| formula | symmetry | case | functional | density of states within about 0.2 eV of the Fermi energy [states/eV per atom] | strain energy [meV atom⁻¹] | average of the two in-plane principal stresses (tension taken as positive) [GPa] |
|---|---|---|---|---|---|---|
| dimanganese nitride | P6<sub>3</sub>/mmc | under biaxial strain of +2.4% in the (0001) plane | OFR2 | 0.808 | 16.44 | 14.04 |